Simulation summary

We ran DFT (r2SCAN) on Sc3Ga2Al4 [C2/m] and found that its elastic constant C$_{46}$ is 6.3 GPa. We ran DFT (r2SCAN) on Rh$_{5}$SiZr [P4/mmm] and found that its elastic constant C$_{11}$ is 335 GPa, its elastic constant C$_{12}$ is 162 GPa, its elastic constant C$_{13}$ is 173 GPa, its elastic constant C$_{33}$ is 339 GPa, its elastic constant C$_{44}$ is 103 GPa and its elastic constant C$_{66}$ is 141 GPa. We ran r²SCAN+rVV10 on C4H5LiO6 [P21] and found that its elastic constant C$_{44}$ is 10.7 GPa, its elastic constant C$_{55}$ is 27.8 GPa, its elastic constant C$_{66}$ is 8.5 GPa, its elastic constant C$_{15}$ is -5.7 GPa, its elastic constant C$_{25}$ is -5.4 GPa and its elastic constant C$_{35}$ is 20.6 GPa. We ran DFT (r2SCAN) on NiPdZn$_{4}$ [C2/m] and found that its elastic constant C$_{44}$ is 79.1 GPa, its elastic constant C$_{55}$ is 43.0 GPa, its elastic constant C$_{66}$ is 80.0 GPa, its elastic constant C$_{15}$ is 11.9 GPa, its elastic constant C$_{25}$ is 6.3 GPa and its elastic constant C$_{35}$ is -18.9 GPa. We ran r²SCAN+rVV10 on AgAuS$_{2}$ [C2/m] and found that its elastic constant C$_{11}$ is 53.6 GPa, its elastic constant C$_{12}$ is 26.0 GPa, its elastic constant C$_{13}$ is 32.4 GPa, its elastic constant C$_{22}$ is 150 GPa, its elastic constant C$_{23}$ is 51.9 GPa and its elastic constant C$_{33}$ is 71.3 GPa. We ran r²SCAN+rVV10 on Ba$_{4}$In$_{2}$S$_{5}$Te$_{2}$ [P4/mbm] and found that its elastic constant C$_{11}$ is 62.2 GPa, its elastic constant C$_{12}$ is 26.4 GPa, its elastic constant C$_{13}$ is 23.3 GPa, its elastic constant C$_{33}$ is 79.9 GPa, its elastic constant C$_{44}$ is 20.3 GPa and its elastic constant C$_{66}$ is 25.2 GPa. We ran r²SCAN+rVV10 on AgSe$_{3}$Te$_{2}$ [I4/mmm] (remark: elastically unstable) and found that its elastic constant C$_{11}$ is 83.2 GPa, its elastic constant C$_{12}$ is 68.8 GPa, its elastic constant C$_{13}$ is 8.0 GPa, its elastic constant C$_{33}$ is 66.1 GPa, its elastic constant C$_{44}$ is -2.5 GPa and its elastic constant C$_{66}$ is 49.4 GPa. When CCaFe$_{2}$ScSi$_{2}$ [Cm] is calculated with DFT (r2SCAN), the elastic constant C$_{44}$ is 67.1 GPa, the elastic constant C$_{55}$ is 78.9 GPa, the elastic constant C$_{66}$ is 86.9 GPa, the elastic constant C$_{15}$ is -13.3 GPa, the elastic constant C$_{25}$ is 1.2 GPa and the elastic constant C$_{35}$ is 19.2 GPa. When Li2AgAl [F-43m] is calculated with DFT (r2SCAN), the elastic constant C$_{11}$ is 72.2 GPa, the elastic constant C$_{12}$ is 44.6 GPa and the elastic constant C$_{44}$ is 51.0 GPa. When Cu$_{3}$O$_{4}$Sn [Cm] is calculated with DFT (r2SCAN), the elastic constant C$_{11}$ is 92.6 GPa, the elastic constant C$_{12}$ is 53.9 GPa, the elastic constant C$_{13}$ is 67.7 GPa, the elastic constant C$_{22}$ is 190 GPa, the elastic constant C$_{23}$ is 80.3 GPa and the elastic constant C$_{33}$ is 102 GPa. We ran DFT (r2SCAN) on Ag$_{2}$F$_{6}$GaPd [P$\bar{1}$] and found that its elastic constant C$_{11}$ is 112 GPa, its elastic constant C$_{12}$ is 77.8 GPa, its elastic constant C$_{13}$ is 58.2 GPa, its elastic constant C$_{22}$ is 105 GPa, its elastic constant C$_{23}$ is 51.4 GPa and its elastic constant C$_{33}$ is 75.0 GPa. We ran DFT (r2SCAN) on V2CrRu [P4/mmm] and found that its elastic constant C$_{11}$ is 350 GPa, its elastic constant C$_{12}$ is 70.0 GPa, its elastic constant C$_{13}$ is 73.8 GPa, its elastic constant C$_{33}$ is 391 GPa, its elastic constant C$_{44}$ is 89.2 GPa and its elastic constant C$_{66}$ is 93.3 GPa. We ran DFT (r2SCAN) on Ag$_{2}$Au$_{6}$In [C2/m] and found that its elastic constant C$_{11}$ is 165 GPa, its elastic constant C$_{12}$ is 121 GPa, its elastic constant C$_{13}$ is 107 GPa, its elastic constant C$_{22}$ is 149 GPa, its elastic constant C$_{23}$ is 115 GPa and its elastic constant C$_{33}$ is 167 GPa. When Nd2Cu(SO4)2(TeO3)2 [P-1] is calculated with DFT (r2SCAN), the elastic constant C$_{44}$ is 30.9 GPa, the elastic constant C$_{55}$ is 43.1 GPa, the elastic constant C$_{66}$ is 26.5 GPa, the elastic constant C$_{14}$ is 9.7 GPa, the elastic constant C$_{15}$ is -1.2 GPa and the elastic constant C$_{16}$ is 11.3 GPa. When PtScSr [P4/nmm] is calculated with DFT (r2SCAN), the elastic constant C$_{11}$ is 70.2 GPa, the elastic constant C$_{12}$ is 47.1 GPa, the elastic constant C$_{13}$ is 35.1 GPa, the elastic constant C$_{33}$ is 39.0 GPa, the elastic constant C$_{44}$ is 14.7 GPa and the elastic constant C$_{66}$ is 19.0 GPa. We ran DFT (r2SCAN) on LaMg$_{2}$Pd$_{2}$ [I4/mmm] and found that its elastic constant C$_{11}$ is 94.6 GPa, its elastic constant C$_{12}$ is 60.4 GPa, its elastic constant C$_{13}$ is 61.5 GPa, its elastic constant C$_{33}$ is 113 GPa, its elastic constant C$_{44}$ is 15.4 GPa and its elastic constant C$_{66}$ is 26.8 GPa. When thorium orthosilicate [P2$_{1}$/c] is calculated with DFT (r2SCAN), the elastic constant C$_{44}$ is 66.1 GPa, the elastic constant C$_{55}$ is 60.3 GPa, the elastic constant C$_{66}$ is 59.3 GPa, the elastic constant C$_{15}$ is -0.4 GPa, the elastic constant C$_{25}$ is -15.2 GPa and the elastic constant C$_{35}$ is -13.5 GPa. We ran DFT (r2SCAN) on CoPS [Pbca] and found that its elastic constant C$_{11}$ is 398 GPa, its elastic constant C$_{12}$ is 44.4 GPa, its elastic constant C$_{13}$ is 45.0 GPa, its elastic constant C$_{22}$ is 351 GPa, its elastic constant C$_{23}$ is 43.7 GPa and its elastic constant C$_{33}$ is 368 GPa. When C4H8Br2CdN8 [P21/c] is calculated with r²SCAN+rVV10, the elastic constant C$_{11}$ is 26.8 GPa, the elastic constant C$_{12}$ is 13.0 GPa, the elastic constant C$_{13}$ is 21.0 GPa, the elastic constant C$_{22}$ is 31.7 GPa, the elastic constant C$_{23}$ is 15.8 GPa and the elastic constant C$_{33}$ is 52.3 GPa. When GaO$_{3}$Sb [Cc] is calculated with DFT (r2SCAN), the elastic constant C$_{44}$ is 32.4 GPa, the elastic constant C$_{55}$ is 37.4 GPa, the elastic constant C$_{66}$ is 47.5 GPa, the elastic constant C$_{15}$ is -18.3 GPa, the elastic constant C$_{25}$ is -3.7 GPa and the elastic constant C$_{35}$ is -3.5 GPa. When Au6AlGe2 [C2/m] is calculated with DFT (r2SCAN), the elastic constant C$_{44}$ is 7.4 GPa, the elastic constant C$_{55}$ is 20.3 GPa, the elastic constant C$_{66}$ is 25.8 GPa, the elastic constant C$_{15}$ is -18.0 GPa, the elastic constant C$_{25}$ is -5.5 GPa and the elastic constant C$_{35}$ is -4.2 GPa. We ran DFT (r2SCAN) on Fe$_{2}$Te$_{4}$V [C2/m] and found that its elastic constant C$_{46}$ is 12.7 GPa. We ran DFT (r2SCAN) on TaGa3 [I4/mmm] and found that its elastic constant C$_{11}$ is 266 GPa, its elastic constant C$_{12}$ is 110 GPa, its elastic constant C$_{13}$ is 65.7 GPa, its elastic constant C$_{33}$ is 280 GPa, its elastic constant C$_{44}$ is 81.3 GPa and its elastic constant C$_{66}$ is 124 GPa. When B$_{2}$Bi$_{2}$O$_{7}$Sr [P6$_{3}$/m] is calculated with r²SCAN+rVV10, the elastic constant C$_{11}$ is 140 GPa, the elastic constant C$_{12}$ is 65.3 GPa, the elastic constant C$_{13}$ is 47.2 GPa, the elastic constant C$_{33}$ is 141 GPa and the elastic constant C$_{44}$ is 38.1 GPa.